Computed values

1. barium platinum phosphide (BaPt<sub>2</sub>P) (I4<sub>1</sub>/amd), substitutional sulfur impurity at the phosphorus site, 1-in-8 replacement: r²SCAN+D3(BJ)-ATM density of states within about 0.4 eV of the Fermi level 0.277 states/eV per atom
2. MoPt3Pd3 (P63/m), (0001) surface, 6.7 Å film: r²SCAN+rVV10 surface energy 2.2 J/m2
3. InCdPSe (R3m), (11-20) facet, film thickness 8.4 Å: vdW-DF electron affinity 4.1 eV
4. Ir-Pt-Ga compound Ir<sub>3</sub>PtGa<sub>4</sub> (P4/mmm), neutral gallium on the iridium site (next to 8 Ga, 5 Ir and 1 Pt), supercell size: 32 atoms: r2SCAN density of states within about 0.4 eV of the Fermi level 0.270 states/eV per atom